Computed values

Crystal  Symmetry  Method  E_form [eV/atom]
KBa3SiS3  Pban  DFT (r2SCAN)  -1.82
Ba2ZrO3  Immm  DFT (r2SCAN)  -2.88
IrCuGe2  Pmc2_1, no. 26  DFT (r2SCAN)  -0.11
Cs4Li3AlAs2Te2  Pccm  r²SCAN+rVV10  -1.02